First-principles data

Task: estimate the SevenNet-0 (machine-learned potential) result for BiNiHf (F-43m, no. 216) (-3% biaxial strain parallel to (110)).
Answer: atomic volume 20 A^3/atom

Task: estimate the PET-MAD-S 1.6 (machine-learned potential) result for AlIn3ScN5 (R3m, no. 160).
Answer: enthalpy of formation -0.7 eV/atom

Q: What does PBEsol+D3(BJ)-ATM give for AlGaBP3 (Imm2, no. 44)?
A: The lowest optical-branch frequency at the BZ center (negative for an imaginary mode) is 102.2 cm-1.

Task: estimate the MACE-MPA-0 (machine-learned potential) result for Sn8AgCuPd2 (I4/mmm, no. 139).
Answer: compression modulus 67 GPa

Q: What does DSH give for InAlN2 (R-3m) (+2.4% biaxial strain in the (0001) plane)?
A: The calculated smallest valence-to-conduction band gap at the same k-point is 3.028 eV.
In experiments on Al0.5In0.5N (alloy, wurtzite, P63mc), the optical gap is 2.56 eV (film, sputtered on sapphire, degenerate n-type 10^20-10^21 cm-3, Burstein-Moss shifted).

Task: estimate the r2SCAN result for PdRhLa2 (Amm2, no. 38).
Answer: atomic volume 25 A^3/atom

Q: What does PBEsol give for AlIn3NSb3 (Amm2, no. 38)?
A: The electronic DOS in a window of about ±0.2 eV centered on the Fermi energy is 0.260 states/eV per atom, the G_VRH is 16.28 GPa, the Hill Young's modulus E_H is 44.27 GPa, the ν (Hill average) is 0.360, the Vickers hardness predicted by an empirical model is 2.458 GPa and the v_L (polycrystal) is 3.628 km s⁻¹.

Task: estimate the LC-ωPBE result for C5N4 (R3c, no. 161) (at 0.5 GPa).
Answer: calculated smallest valence-to-conduction band gap at the same k-point 13.53 eV